First-principles data

formula & symmetry & system & theory & median relaxation time τ of the heat carriers in the most thermally resistive direction [ps] \\
\hline
RbLi2Ga2B3O9 & P2/c & at 300 K & r2SCAN meta-GGA & 9.5 \\